DFT results

lithium astatide (LiAt) [P6₃mc] / r2SCAN+rVV10 / E_hull 10 meV/atom / mass density 5.09 g/cc / formation enthalpy with spin-orbit coupling -1.015 eV/atom
V₂Tl₃LiCl₉ [C2/m] / r2SCAN+U / largest local spin moment inside an integration sphere 2.12 μ_B
rhombohedral Mo₄GaSe₈ / r²SCAN / number of electrons in occupied 4s states per Ga atom 1.1 / Ga 4s-band center vs. VBM (occupied states) -7.66 eV / number of electrons in occupied 4p states per Ga atom 1.7 / number of electrons in occupied 4d states per Mo atom 5.2 / Mo 4d-band center vs. VBM (occupied states) -2.42 eV / number of electrons in occupied 4p states per Se atom 4.3
VTiSi [I4/mmm] / r²SCAN / compression modulus 167 GPa
FePO₄·H₂O [C2/c] / r2SCAN+U / largest local spin moment inside an integration sphere 3.99 μ_B / energy of the lowest competing magnetic order relative to the lowest altermagnetic order -0.9 meV per magnetic atom
RuCoAsO₆ [P3̄1c] / HSE / largest absolute integrated magnetization in any Co atomic sphere 2.66 μ_B / largest absolute integrated magnetization in any Ru atomic sphere 1.57 μ_B / largest absolute integrated magnetization in any O atomic sphere 0.10 μ_B
C₁₁H₁₅NO₇S₂V [P1̄] / r2SCAN+rVV10 / electron effective mass m_e* (10° off the b-axis) 7.3 m₀ / m_e* (19° from c*) 11 m₀
Ta2FeRh [P4/mmm] / r²SCAN / L* 77 / a* value 1 / colour coordinate b* 0.00 / C*_ab 1
KUOS2 [P21/m] / r2SCAN+rVV10 shifted to the HSE06 gap / index of refraction at 30° to the a-axis for a wavelength of 589 nm 1.98 / refractive index n for 589 nm light polarised at 46° to the c axis 2.12 / index of refraction along b at a wavelength of 589 nm 2.27
Sn₃SrI₈ [R3̄m] / r2SCAN+rVV10 shifted to the HSE06 gap / calculated optical absorption onset relative to E_g 0.23 eV / photon energy at which the direct absorption coefficient reaches 10 μm⁻¹ 3.21 eV / α at 589 nm (direct transitions only) 0.00 per μm / η_max of an ideal 0.5 μm thick solar cell (direct transitions only) 5.9 %
MgFeRh2 [Fm-3m] / r²SCAN / Im ε_inter at ħω = 3 eV 17 / Im ε_inter at ħω = 5 eV 5.2
C₂₀H₁₈I₂N₂O₆Pd [P1̄] / r2SCAN+rVV10 / electron effective mass m_n* (density of states) 3.4 m₀ / electron effective density of states (Nc) at room temperature 1.6e+20 per cm³ / energy offset of the second conduction band from the first 0.17 eV / hole effective mass 4.1 m₀ / hole DOS effective mass 5.9 m₀ / effective valence band density of states (300 K) 3.6e+20 per cm³
AuBiO₂ [C2/m] / r²SCAN / splitting of the top two valence bands 0.06 eV
RhMgNa₂F₈ [Cmmm] / r2SCAN shifted to the HSE06 gap / calculated optical absorption onset relative to E_g 0.46 eV / photon energy at which the direct absorption coefficient reaches 10 μm⁻¹ 5.07 eV / α at 589 nm (direct transitions only) 0.00 per μm / η_max of an ideal 0.5 μm thick solar cell (direct transitions only) 3.3 %
AlLiB₂O₅ [C2/c] / r²SCAN / mean atoms-in-molecules (AIM) basin volume for Li 3.3 Å^3 / mean atoms-in-molecules (AIM) basin volume for Al 3.5 Å^3 / mean atoms-in-molecules (AIM) basin volume for B 1.6 Å^3 / mean atoms-in-molecules (AIM) basin volume for O 18.1 Å^3
Hf3Rh2CuZn3 [P-62m] / r²SCAN / mean atoms-in-molecules (AIM) basin volume for Hf 13.9 Å^3 / mean atoms-in-molecules (AIM) basin volume for Rh 21.4 Å^3 / mean atoms-in-molecules (AIM) basin volume for Cu 15.4 Å^3 / mean atoms-in-molecules (AIM) basin volume for Zn 15.2 Å^3
HgPb₃Cs₂Br₈ [R3m] / r2SCAN+rVV10 / Hg 5d-band center vs. VBM (occupied states) -4.19 eV / number of electrons in occupied 4p states per Br atom 5.5 / Br 4p-band center vs. VBM (occupied states) -1.91 eV
CuRh₃B₂ [Ibam] / r²SCAN / formation energy from the elements -0.29 eV/atom
Sb₃SeBr₄Cl₃ [P3m1] / r2SCAN+rVV10 / minimum antimony–chlorine bond distance d_min 2.68 angstrom / minimum antimony–selenium bond distance d_min 2.75 angstrom / minimum antimony–bromine bond distance d_min 2.83 angstrom
WBa₂S₅ [I4mm] / r2SCAN+rVV10 / formation energy from the elements -1.53 eV/atom
RhCuSe₄ [C2/m] / r²SCAN / maximum ρλ over the transport axes 47.8 ×10⁻¹⁶ Ω m²
pyrite-type PbO2 [Pa-3] / r²SCAN / mean atoms-in-molecules (AIM) basin volume for Pb 13.7 Å^3 / mean atoms-in-molecules (AIM) basin volume for O 12.4 Å^3
germanium difluoride (GeF₂) [Pnma] / r2SCAN+rVV10 / electron effective mass m_n* (density of states) 1.7 m₀ / electron effective density of states (Nc) at room temperature 5.3e+19 per cm³ / energy offset of the second conduction band from the first 0.32 eV / hole effective mass 4.9 m₀ / hole DOS effective mass 8.8 m₀ / effective valence band density of states (300 K) 6.6e+20 per cm³
Cu₅Sc₆ [Immm] / r²SCAN / Im ε_inter at ħω = 3 eV 8.6 / Im ε_inter at ħω = 5 eV 6.4